1. Sn at the Σ11 (113)[1-10] symmetric tilt grain boundary in fcc Rh, 1.19 solute atoms per nm²: r²SCAN (remark: this method missed its lab check) min. E_seg, E(most stable segregation site) − E(most stable site in bulk Rh) -0.29 eV